* Co2Pd [Pnma, no. 62]: r2SCAN total magnetic moment per atom 1.39 μ_B/atom
* Nd3TaO7 [Cmcm, no. 63]: HSE06 (remark: 4f moments left out) total magnetic moment per atom 0.00 μ_B/atom
* Mg5Ag3 [I4/mcm, no. 140]: r2SCAN total magnetic moment per atom 0.00 μ_B/atom
* ordered SiTe0.5S0.5 [P21/m, no. 11]: r2SCAN total magnetic moment per atom 0.00 μ_B/atom
* La5RuTe4 [I4/m, no. 87]: HSE06 total magnetic moment per atom 0.06 μ_B/atom
* alpha-BaCu2Se2: HSE06+D3 total magnetic moment per atom 0.00 μ_B/atom
* Ga3O3N [R-3m, no. 166]: r2SCAN total magnetic moment per atom 0.00 μ_B/atom
* Sc5Ge4 [Pnma, no. 62]: r2SCAN total magnetic moment per atom 0.00 μ_B/atom
* ZrPd6Zn [P4/mmm]: r2SCAN total magnetic moment per atom 0.00 μ_B/atom
* rubidium bromate (RbBrO3) [R3m, no. 160]: r2SCAN total magnetic moment per atom 0.00 μ_B/atom
* HfTiN [Cmmm, no. 65]: r2SCAN total magnetic moment per atom 0.00 μ_B/atom
* Be2GeSiN4 [I-4]: r2SCAN total magnetic moment per atom 0.00 μ_B/atom
* ZnGeTeO6 [P312, no. 149]: r²SCAN+rVV10 total magnetic moment per atom 0.00 μ_B/atom
* LaNi2GeAs [I4mm, no. 107]: r2SCAN total magnetic moment per atom 0.00 μ_B/atom
* InTa2Se4 [P-6m2]: r2SCAN total magnetic moment per atom 0.00 μ_B/atom
* HfTaRe [Imma, no. 74]: r2SCAN total magnetic moment per atom 0.00 μ_B/atom
* La2BiO5 [P21/c]: r2SCAN total magnetic moment per atom 0.00 μ_B/atom
* Ba3NiO4 [Pbam, no. 55]: r2SCAN total magnetic moment per atom 0.00 μ_B/atom
* TlAs3O8 [C2/c, no. 15]: HSE06 total magnetic moment per atom 0.00 μ_B/atom
* NbCo2B [P21/c, no. 14]: PBEsol total magnetic moment per atom 0.00 μ_B/atom
* barium zinc tungstate (Ba2ZnWO6) [Fm-3m, no. 225]: r²SCAN+U total magnetic moment per atom 0.00 μ_B/atom
* Mg5Au4Bi [P4/mmm, no. 123]: PBEsol total magnetic moment per atom 0.00 μ_B/atom
* ZrHSe [P-6m2, no. 187]: r²SCAN+rVV10 total magnetic moment per atom 0.00 μ_B/atom
* TiNb4Se2S2 [C2/m, no. 12]: r2SCAN total magnetic moment per atom 0.00 μ_B/atom